Computed values

formula	symmetry	case	method	remark	result	measured
(110)-oriented cubic LiMg2Pt surface	Fm-3m	thickness t = 11.3 Å	DFT-LDA	-	near-Fermi-level density of states (DOS, window half-width ≈ 0.2 eV) 0.400 states/eV per atom	-
Fe (elemental iron)	-	slab model of the (111) surface, ~8 Å thick, outermost Fe replaced by Mn	DFT (PBE)	doubtful	near-Fermi-level density of states (DOS, window half-width ≈ 0.2 eV) 1.201 states/eV per atom	-
(111)-oriented fluorite-type Al2Cu surface	-	thickness t = 16.5 Å	r²SCAN+D3(BJ)	-	near-Fermi-level density of states (DOS, window half-width ≈ 0.2 eV) 0.405 states/eV per atom	-
(100)-oriented monoclinic AgAl4 surface	C2/m	thickness t = 4.1 Å	DFT (PBEsol)	-	near-Fermi-level density of states (DOS, window half-width ≈ 0.2 eV) 0.407 states/eV per atom	-
monoclinic ZrSnSe4	C2/m	-	DFT-LDA	-	near-Fermi-level density of states (DOS, window half-width ≈ 0.2 eV) 0.274 states/eV per atom	-
(100)-oriented orthorhombic SrZrAg2Ga2 surface	Imm2	thickness t = 6.4 Å	DFT (PBE)	-	near-Fermi-level density of states (DOS, window half-width ≈ 0.2 eV) 0.876 states/eV per atom	-
TiCrH	Amm2	(010) surface, 6.4 Å film	DFT (PBE)	doubtful	near-Fermi-level density of states (DOS, window half-width ≈ 0.2 eV) 0.990 states/eV per atom	-
(10-10)-oriented hexagonal LaPd2In surface	P63/mmc	thickness t = 4.0 Å	DFT (PBE)	-	near-Fermi-level density of states (DOS, window half-width ≈ 0.2 eV) 0.721 states/eV per atom	-
Pd (palladium)	-	(001) facet, thickness t = 5.9 Å	PBE+SOC	-	near-Fermi-level density of states (DOS, window half-width ≈ 0.2 eV) 2.171 states/eV per atom	-
hexagonal TiCu	P-6m2	-	DFT (PBE)	-	near-Fermi-level density of states (DOS, window half-width ≈ 0.2 eV) 1.200 states/eV per atom; mean magnitude of the group velocity on the Fermi surface 2.728 10⁵ m/s	-
(110)-oriented L10 PdAu surface	-	thickness t = 10.0 Å	DFT (PBEsol)	doubtful	near-Fermi-level density of states (DOS, window half-width ≈ 0.2 eV) 0.856 states/eV per atom	-
monoclinic NbWS2Se2	Cm	2D slab, 1L	r²SCAN+rVV10	-	near-Fermi-level density of states (DOS, window half-width ≈ 0.2 eV) 0.591 states/eV per atom	-
Ru2Ir	P-3m1	(0001) surface, 19.7 Å film	WC	-	near-Fermi-level density of states (DOS, window half-width ≈ 0.2 eV) 1.103 states/eV per atom	-
Ni (nickel)	-	-	vdW-DF-cx	-	near-Fermi-level density of states (DOS, window half-width ≈ 0.2 eV) 1.743 states/eV per atom; mean magnitude of the group velocity on the Fermi surface 2.717 10⁵ m/s; electron spin polarization in an energy window around E_F -80.04 %; largest local spin magnetic moment μ_spin 0.621 μ_B	ordered moment 0.6 μB (fcc, for Ni, 0 K, neutron diffraction)
orthorhombic CoP (cobalt monophosphide)	Pnma	(001) facet, thickness t = 5.5 Å	revPBE	-	near-Fermi-level density of states (DOS, window half-width ≈ 0.2 eV) 0.667 states/eV per atom	-
(110)-oriented tetragonal TiNbRu2 surface	P4/mmm	thickness t = 8.6 Å	DFT (PBE)	doubtful	near-Fermi-level density of states (DOS, window half-width ≈ 0.2 eV) 0.790 states/eV per atom	-
WNbSi4	-	slab model of the (001) surface, ~12 Å thick, outermost Si replaced by Al	DFT (PBEsol)	-	near-Fermi-level density of states (DOS, window half-width ≈ 0.2 eV) 0.494 states/eV per atom	-
(001)-oriented MoSi2-type Au2Al surface	I4/mmm	thickness t = 17.4 Å	r2SCAN meta-GGA	-	near-Fermi-level density of states (DOS, window half-width ≈ 0.2 eV) 0.258 states/eV per atom	-
MgZn2O3	-	slab model of the (010) surface, ~15 Å slab cut parallel to {110} of the cubic parent structure, with Cu occupying the outermost Zn sites	DFT (PBE)	-	near-Fermi-level density of states (DOS, window half-width ≈ 0.2 eV) 0.194 states/eV per atom; electron spin polarization in an energy window around E_F -19.14 %; largest local spin magnetic moment μ_spin 0.503 μ_B	-
MoC (molybdenum monocarbide)	-	slab model of the (11-20) surface, film thickness ~7 Å	DFT-LDA	-	near-Fermi-level density of states (DOS, window half-width ≈ 0.2 eV) 0.476 states/eV per atom	-
(10-10)-oriented trigonal NbMo2 surface	P-3m1	thickness t = 7.9 Å	AM05	doubtful: the cells may differ in a second way, such as a distortion that only some of them made, so their differences needn't come from the stated change	near-Fermi-level density of states (DOS, window half-width ≈ 0.2 eV) 0.992 states/eV per atom	-
(10-10)-oriented trigonal TaW2 surface	P-3m1	thickness t = 15.8 Å	DFT (PBE)	-	near-Fermi-level density of states (DOS, window half-width ≈ 0.2 eV) 0.700 states/eV per atom	-
tetragonal YPbPS	P4/mmm	-	rev-vdW-DF2	-	near-Fermi-level density of states (DOS, window half-width ≈ 0.2 eV) 0.055 states/eV per atom	-
(11-20)-oriented rhombohedral HfZrSe4 surface	R-3m	thickness t = 4.9 Å	DFT (PBEsol)	-	near-Fermi-level density of states (DOS, window half-width ≈ 0.2 eV) 0.249 states/eV per atom	-
Ru (elemental ruthenium)	-	(0001) facet, thickness t = 8.5 Å	PBE+SOC	-	near-Fermi-level density of states (DOS, window half-width ≈ 0.2 eV) 1.202 states/eV per atom	-
(100)-oriented TiSi2-type titanium digermanide surface	-	thickness t = 6.3 Å	DFT (PBEsol)	-	near-Fermi-level density of states (DOS, window half-width ≈ 0.2 eV) 0.857 states/eV per atom	-
monoclinic MoSeTe	Pm	2D slab, 2 ML	optB88-vdW	-	near-Fermi-level density of states (DOS, window half-width ≈ 0.2 eV) 0.269 states/eV per atom	-
orthorhombic Cu2HgZn	Pmmm	-	PW91	-	near-Fermi-level density of states (DOS, window half-width ≈ 0.2 eV) 0.237 states/eV per atom; mean magnitude of the group velocity on the Fermi surface 12.19 10⁵ m/s	-
(001)-oriented CrB-type tantalum monoboride surface	-	thickness t = 7.9 Å	WC	-	near-Fermi-level density of states (DOS, window half-width ≈ 0.2 eV) 0.255 states/eV per atom	-
MnP-type WP	Pnma	(100) surface, 11.5 Å film	DFT (PBEsol)	-	near-Fermi-level density of states (DOS, window half-width ≈ 0.2 eV) 0.490 states/eV per atom	-
(11-20)-oriented trigonal GeSi3C3Sn surface	P3m1	thickness t = 8.5 Å	r2SCAN meta-GGA	-	near-Fermi-level density of states (DOS, window half-width ≈ 0.2 eV) 0.288 states/eV per atom	-
monoclinic HfTaTe4	P2/m	2D slab, 2 ML	rev-vdW-DF2	-	near-Fermi-level density of states (DOS, window half-width ≈ 0.2 eV) 0.534 states/eV per atom	-